{"compound": "hexafluorobutadiene adsorbed on Si(100)-(2×1), with one F on each dimer atom", "system": "molecular adsorbate, areal density 0.85 nm⁻²", "method": "r2SCAN+rVV10", "remark": "at best metastable, as a reacted form is lower in r2SCAN+rVV10", "slab deformation energy [eV]": 0.07, "adsorbate contribution to the deformation energy [eV]": 0.08, "ΔE_int of the deformed adsorbate and slab [eV]": -0.60, "Ec^nl contribution to E_ads [eV]": -0.35}
{"compound": "ZrCp(NMe2)3 adsorbed on fluorinated bixbyite Y2O3(111), with 3.1 bridging F per nm²", "system": "molecular adsorbate, areal density 0.52 nm⁻²", "method": "r2SCAN+rVV10", "slab deformation energy [eV]": 0.70, "adsorbate contribution to the deformation energy [eV]": 1.74, "ΔE_int of the deformed adsorbate and slab [eV]": -4.58, "Ec^nl contribution to E_ads [eV]": -1.02}
{"compound": "pyridine adsorbed on fluorinated wurtzite ZnO(0001), with 5.6 bridging F per nm²", "system": "molecular adsorbate, areal density 0.92 nm⁻²", "method": "r2SCAN+rVV10", "remark": "the slab has an unscreened polarization field; a bond of the surface opens", "slab deformation energy [eV]": 0.37, "adsorbate contribution to the deformation energy [eV]": 0.02, "ΔE_int of the deformed adsorbate and slab [eV]": -1.96, "Ec^nl contribution to E_ads [eV]": -0.34}
{"compound": "EtSH adsorbed on Ge(110), with one H on each top Ge atom", "system": "molecular adsorbate, areal density 0.74 nm⁻²", "method": "r2SCAN+rVV10", "slab deformation energy [eV]": 0.00, "adsorbate contribution to the deformation energy [eV]": 0.00, "ΔE_int of the deformed adsorbate and slab [eV]": -0.29, "Ec^nl contribution to E_ads [eV]": -0.18}
{"compound": "octafluorocyclobutane adsorbed on bare GaN(10-10)", "system": "molecular adsorbate, areal density 1.01 nm⁻²", "method": "r2SCAN+rVV10", "slab deformation energy [eV]": 0.00, "adsorbate contribution to the deformation energy [eV]": 0.02, "ΔE_int of the deformed adsorbate and slab [eV]": -0.57, "Ec^nl contribution to E_ads [eV]": -0.33}
{"compound": "BCl3 adsorbed on hydroxylated monoclinic ZrO2(001), with 7.5 bridging OH per nm²", "system": "coverage 0.93 per nm², intact", "method": "r2SCAN+rVV10", "slab deformation energy [eV]": 1.29, "adsorbate contribution to the deformation energy [eV]": 2.27, "ΔE_int of the deformed adsorbate and slab [eV]": -5.55, "Ec^nl contribution to E_ads [eV]": -0.41, "ΔZPE of adsorption [eV]": 0.03, "highest harmonic vibrational frequency of the adsorbate [cm⁻¹]": 1055}
{"compound": "SF₆ on amorphous HfO₂ (6.7 F per nm²)", "system": "molecular adsorbate, areal density 0.84 nm⁻²", "method": "r2SCAN+rVV10", "remark": "one small patch, and a learned potential made the glass; the surface is metastable, as it has a lower form", "slab deformation energy [eV]": 0.02, "adsorbate contribution to the deformation energy [eV]": 0.03, "ΔE_int of the deformed adsorbate and slab [eV]": -0.59, "Ec^nl contribution to E_ads [eV]": -0.35}
{"compound": "hexafluoroacetylacetone (enol) adsorbed on amorphous Al2O3 with 7.2 F per nm²", "system": "coverage 0.90 per nm², intact", "method": "r2SCAN+rVV10", "remark": "one small patch, and a learned potential made the glass; the surface is metastable, as it has a lower form", "slab deformation energy [eV]": 0.65, "adsorbate contribution to the deformation energy [eV]": 0.54, "ΔE_int of the deformed adsorbate and slab [eV]": -2.69, "Ec^nl contribution to E_ads [eV]": -0.44}